Simulation summary

[r2SCAN] monoclinic RbKHf₄Sb₄ON in P2/m, no. 10: density = 7.71 g/cm³, energy above competing phases = 239 meV/atom, cohesive energy = 4.73 eV/atom, states at Fermi level = 0.50 per eV per atom